[r2SCAN+rVV10] C8H8INO4S (space group P-1, No. 2): average volume of carbon atoms by Bader partitioning = 10.0 Å3, average volume of hydrogen atoms by Bader partitioning = 5.2 Å3, average volume of oxygen atoms by Bader partitioning = 16.9 Å3, average volume of nitrogen atoms by Bader partitioning = 12.6 Å3, average volume of sulfur atoms by Bader partitioning = 5.4 Å3, average volume of iodine atoms by Bader partitioning = 44.1 Å3
[r2SCAN] TiMnCoGa (space group Pmmm, No. 47): average volume of titanium atoms by Bader partitioning = 9.9 Å3, average volume of manganese atoms by Bader partitioning = 13.3 Å3, average volume of cobalt atoms by Bader partitioning = 14.4 Å3, average volume of gallium atoms by Bader partitioning = 14.9 Å3
[r2SCAN+rVV10] C7H9NO2S (space group P1, No. 1): average volume of carbon atoms by Bader partitioning = 10.7 Å3, average volume of hydrogen atoms by Bader partitioning = 5.9 Å3, average volume of oxygen atoms by Bader partitioning = 16.8 Å3, average volume of nitrogen atoms by Bader partitioning = 16.9 Å3, average volume of sulfur atoms by Bader partitioning = 5.5 Å3
[r2SCAN+U+rVV10] Mn3IBr7 (space group Cm, No. 8): average volume of manganese atoms by Bader partitioning = 11.4 Å3, average volume of iodine atoms by Bader partitioning = 39.7 Å3, average volume of bromine atoms by Bader partitioning = 34.1 Å3
[r2SCAN] La3YMn4Si4 (space group P4mm): average volume of lanthanum atoms by Bader partitioning = 25.9 Å3, average volume of yttrium atoms by Bader partitioning = 18.6 Å3, average volume of manganese atoms by Bader partitioning = 14.1 Å3, average volume of silicon atoms by Bader partitioning = 26.3 Å3
[r2SCAN] LaPtP (space group P6_3/mmc, No. 194): average volume of lanthanum atoms by Bader partitioning = 20.3 Å3, average volume of platinum atoms by Bader partitioning = 23.3 Å3, average volume of phosphorus atoms by Bader partitioning = 20.0 Å3
[r2SCAN] gallium (space group P-1, No. 2): average volume of gallium atoms by Bader partitioning = 18.2 Å3
[r2SCAN] Au3GaSn (space group P2_1/m, No. 11): average volume of gold atoms by Bader partitioning = 22.4 Å3, average volume of gallium atoms by Bader partitioning = 14.0 Å3, average volume of tin atoms by Bader partitioning = 20.1 Å3
[r2SCAN+rVV10] C8H6O2 (space group P2_1/c, No. 14): average volume of carbon atoms by Bader partitioning = 9.7 Å3, average volume of hydrogen atoms by Bader partitioning = 5.8 Å3, average volume of oxygen atoms by Bader partitioning = 18.2 Å3
[r2SCAN] CsNa3Hg (space group P21/m): average volume of cesium atoms by Bader partitioning = 56.0 Å3, average volume of sodium atoms by Bader partitioning = 26.0 Å3, average volume of mercury atoms by Bader partitioning = 80.8 Å3
[r2SCAN] Ba2Au6Si3 (space group P-62m, No. 189): average volume of barium atoms by Bader partitioning = 23.9 Å3, average volume of gold atoms by Bader partitioning = 24.9 Å3, average volume of silicon atoms by Bader partitioning = 15.8 Å3
[r2SCAN] AgInHfS3 (space group Cmcm, No. 63): average volume of silver atoms by Bader partitioning = 24.1 Å3, average volume of indium atoms by Bader partitioning = 22.1 Å3, average volume of hafnium atoms by Bader partitioning = 12.3 Å3, average volume of sulfur atoms by Bader partitioning = 27.1 Å3
[r2SCAN+rVV10] Cs3KMg2I8 (space group P-3m1, No. 164): average volume of cesium atoms by Bader partitioning = 45.0 Å3, average volume of potassium atoms by Bader partitioning = 20.4 Å3, average volume of magnesium atoms by Bader partitioning = 7.0 Å3, average volume of iodine atoms by Bader partitioning = 62.4 Å3
[r2SCAN+rVV10] C2H2BNF4 (space group P21): average volume of carbon atoms by Bader partitioning = 7.6 Å3, average volume of hydrogen atoms by Bader partitioning = 5.2 Å3, average volume of boron atoms by Bader partitioning = 1.1 Å3, average volume of nitrogen atoms by Bader partitioning = 16.9 Å3, average volume of fluorine atoms by Bader partitioning = 15.4 Å3
[r2SCAN+rVV10] TlSnBrF2 (space group P21/m): average volume of thallium atoms by Bader partitioning = 28.7 Å3, average volume of tin atoms by Bader partitioning = 24.3 Å3, average volume of bromine atoms by Bader partitioning = 37.2 Å3, average volume of fluorine atoms by Bader partitioning = 14.7 Å3
[r2SCAN] SrCoIrGe2 (space group I-4m2, No. 119): average volume of strontium atoms by Bader partitioning = 17.6 Å3, average volume of cobalt atoms by Bader partitioning = 14.1 Å3, average volume of iridium atoms by Bader partitioning = 22.5 Å3, average volume of germanium atoms by Bader partitioning = 18.9 Å3
[r2SCAN+rVV10] CrPSe3 (space group Pnma, No. 62): average volume of chromium atoms by Bader partitioning = 10.6 Å3, average volume of phosphorus atoms by Bader partitioning = 16.7 Å3, average volume of selenium atoms by Bader partitioning = 26.8 Å3
[r2SCAN] CsHgAlF6 (space group Imma): average volume of cesium atoms by Bader partitioning = 35.7 Å3, average volume of mercury atoms by Bader partitioning = 18.1 Å3, average volume of aluminum atoms by Bader partitioning = 3.0 Å3, average volume of fluorine atoms by Bader partitioning = 14.5 Å3
[r2SCAN] palladium diphosphide (space group C2/c, No. 15): average volume of palladium atoms by Bader partitioning = 17.8 Å3, average volume of phosphorus atoms by Bader partitioning = 16.4 Å3
[r2SCAN+rVV10] Pd(AsF6)Cl (space group P1, No. 1): average volume of palladium atoms by Bader partitioning = 17.5 Å3, average volume of arsenic atoms by Bader partitioning = 5.1 Å3, average volume of chlorine atoms by Bader partitioning = 24.1 Å3, average volume of fluorine atoms by Bader partitioning = 13.1 Å3
[r2SCAN] Y12ScIn3 (space group P4/mmm, No. 123): average volume of yttrium atoms by Bader partitioning = 25.2 Å3, average volume of scandium atoms by Bader partitioning = 31.4 Å3, average volume of indium atoms by Bader partitioning = 44.5 Å3
[r2SCAN] Pt3In2Sn2 (space group C2/m, No. 12): average volume of platinum atoms by Bader partitioning = 22.0 Å3, average volume of indium atoms by Bader partitioning = 18.7 Å3, average volume of tin atoms by Bader partitioning = 20.9 Å3
[r2SCAN+rVV10] SrEuAu2Sb2 (space group P-3m1): average volume of strontium atoms by Bader partitioning = 19.7 Å3, average volume of europium atoms by Bader partitioning = 20.6 Å3, average volume of gold atoms by Bader partitioning = 28.7 Å3, average volume of antimony atoms by Bader partitioning = 32.1 Å3
[r2SCAN+rVV10] Sc3HfBi4 (space group Cmmm): average volume of scandium atoms by Bader partitioning = 12.7 Å3, average volume of hafnium atoms by Bader partitioning = 17.1 Å3, average volume of bismuth atoms by Bader partitioning = 39.1 Å3